Simulation summary

cyclo[CCH₂CH₂CHCHCH₂CH₂CH]* + * → cyclo[CCCH₂CH₂CHCHCH₂CH₂]* + H* over Ru(0001) / RPBE//rev-vdW-DF2 (remark: not checked against measurements) / reaction energy (each species adsorbed separately) -0.55 eV